Calculated properties

- the aqueous cleavage of the Si-O bond of Si(OH)2F-OSiH3 (a cluster model of SiO2) by HF2⁻, 1 further explicit water, etchant at 1 mol/L, associative path: r2SCAN-D4/SMD//B3LYP-D4 (remark: this method missed its lab check; with so few waters the barrier may be far off) maximum Gibbs energy rise from the reactants or any minimum to a later transition state at 25 °C 29.6 kJ/mol, log10 of the Eyring rate constant per bond (s⁻¹) at 25 °C and 1 M etchant 7.6
- one adsorbed Y atom on an Ru(10$\bar{1}$0) substrate: r2SCAN+rVV10 (remark: this method missed its lab check on metal adatoms; the slab's magnetism may be an artefact) E$_b$ of the adatom relative to the free atom (negative = bound) -6.498 eV
- V_O defect in the interface region of a-HfO$_2$ on a-SiO$_2$, 5.5 Å into the amorphous HfO2 from interface 1: hybrid DFT (HSE06) (remark: one site in one model; a lower structure may be missing; this method missed its lab check) (+2/+1) charge transition level above the a-HfO$_2$ VBM 3.72 eV
- breaking of the Si–C bond in SiF$_3$-CH$_2$Si(OH)$_3$ (model cluster for SiC or SiCO) by aqueous HF, 3 further explicit waters, etchant at 1 mol/L, associative path: ωB97M-V/SMD//B3LYP-D4 (remark: this method missed its lab check) gas-phase electronic term ΔE‡_gas of the Gibbs energy of activation at 25 °C 159.3 kJ/mol, implicit solvation contribution to the free energy barrier at 25 °C -80.8 kJ/mol, ΔZPE term of the free-energy barrier ΔG‡ at 25 °C 1.6 kJ/mol, ΔH$_{therm}$ contribution to ΔG‡(25 °C) -0.8 kJ/mol, −TΔ‡S (25 °C) 55.1 kJ/mol
- thermal ALD of CuAl on Al/Cu-terminated η2-CuAl(001) (axes b < c < a) from [Cu(iPr-amd)]2, then AlH(CH3)2, doses: 10 Pa for 2 s then 100 Pa for 10 s, with 5 s purges, iPr-amd: N,N'-diisopropylacetamidinate: a mean-field microkinetic model on rev-vdW-DF2 (worse than guessing on published processes) (remark: this model missed its lab check; growth from the precursor alone may be false; the precursor already loosens a ligand as it lands; the model has no sink for the precursor's carbon, so any that stays limits growth; the cycles deposit an excess of the co-reactant's metal, off the film's composition, with solid C favoured; the co-reactant alone keeps depositing its own metal; not yet steady) net number of Al atoms deposited per unit area per cycle at 200 °C 19000 atoms/nm², net number of Cu atoms deposited per unit area per cycle at 200 °C 0.81 atoms/nm²
- non-crystalline In–Ga–Zn oxide with [In]:[Ga]:[Zn] = 5:1:6, Zn atom (neighbours O at 1.97, 2.01 and 2.01 Å; H at 1.66 Å; nearest metal Zn at 2.85 Å; 1.66 Å from the defect) at an O vacancy holding two H (charge 0; as two H on metals; the missing O was bonded to 4 Zn; nearest metals Zn at 1.9 Å, Zn at 1.9 Å, Zn at 1.9 Å, Zn at 2.2 Å and Ga at 3.5 Å): LAK on r2SCAN geometries (remark: such values missed their lab check; a learned potential made the glass) ⁶⁷Zn NMR quadrupolar coupling parameter C_Q 33.9 MHz, η (EFG) 0.31
- a-Al$_2$O$_3$-coated a-SiO$_2$, O atom (bonded to 1 H at 1.02 Å, 1 Si at 1.75 Å and 1 Al at 1.85 Å; bonded to the added H; 0.5 Å into the amorphous SiO2 from the interface) at interstitial H (charge +1; 0.1 Å into the amorphous Al2O3 from the interface) in a stack: hybrid DFT (HSE06) (remark: one small model of the interface; includes a wider rearrangement of the stack) oxygen partial atomic charge (IAO scheme, ground state) -0.79 e
- organosilicate glass (SiCOH) with one methyl group to each Si (modelled as Si22C22O33H66), one Cl2 molecule, at one cell's bottleneck, centred 1.17 Å from the nearest atom of the undisturbed glass, closest contact Cl to H 2.51 Å: transition-state theory on r2SCAN+rVV10 (remark: not checked against measurements; the glass is a bond-switching model; for the intact gas, which may also react with the glass; one of the path's saddles is unconfirmed, so the barrier may be too low; the top is approximate, as no saddle converged; uncertain by an order of magnitude or more; a real film may be far more permeable) log10 P at 25 °C for that cell (dilute-gas permeability P in mol/(m·s·Pa)) -22.4, log10 P at 200 °C for that cell (dilute-gas permeability P in mol/(m·s·Pa)) -19.8, log10 P at 400 °C for that cell (dilute-gas permeability P in mol/(m·s·Pa)) -18.5
- amorphous In-Ga-Zn oxide (In:Ga:Zn = 1:3:6), O atom (bonded to 3 Zn; 3.79 Å from the defect) at interstitial H (charge +1; as a hydroxyl; nearest metals Zn at 2.2 Å, Zn at 2.4 Å, Ga at 2.4 Å, In at 2.7 Å and Zn at 2.8 Å): DFT (r2SCAN) (remark: such values missed their lab check; a learned potential made the glass) ¹⁷O C_Q 2.10 MHz, η (EFG) 0.22
- alpha-cristobalite SiO$_2$ (101) surface carrying 4.9 × 10¹⁴ single silanols/cm², band of the C-H stretch of CH bonded to two O (one mode per cell) at the reacting site after the step O-Ru(C5H5)* + HCOOH → O-Ru(O2CH)* + CpH (earlier: RuCp2 binds at O-H and loses Cp as CpH), 1.6 nm² cell: r2SCAN+rVV10 (remark: the product may have lower forms) d$_{avg}$ of the bonds involved in the stretching mode 1.095 Å, Cartesian IFC between the bonded atoms in the bond direction 29.6 eV/Å²
- aqueous HO$_2$⁻ oxidizing the Si-Si bond of the silicon model cluster SiH$_3$-SiH$_3$, 1 further explicit water, etchant at 1 mol/L, multistep oxidation: B3LYP-D4/C-PCM (remark: this method missed its lab check; with so few waters the barrier may be far off) free energy difference at 25 °C between the two points that fix the ωB97M-V barrier (upper minus lower) 44.5 kJ/mol
- monoclinic hafnium dioxide, In-N pair (In$_{\mathrm{Hf}}$–N$_{\mathrm{O}}$), charge +3, spin 1/2, on the O site with 3 Hf at a mean 2.08 Å, about C1 symmetry: DD-PBE0 on HSE06 geometries total spin population on the Hf atoms 0.02 electrons, total spin population on the In atoms 0.00 electrons, total spin population on the N atoms 0.65 electrons, total spin population on the O atoms 0.33 electrons